r2SCAN+rVV10 gives BC35N2 (Cm) a mass density of 2.27 g/cm3, an energy relative to competing phases of 29 meV/atom, an atomisation energy per atom of 7.56 eV per atom and a DOS(EF) of 0.03 per eV per atom.
the study of a defect (r2SCAN, against HSE06's band edges) predicts that interstitial H in rhombohedral Sr1 Te2 Tl2 (R-3m) has a defect formation energy E_f (EF at midgap, most favorable chemical potentials) of 1.54 eV.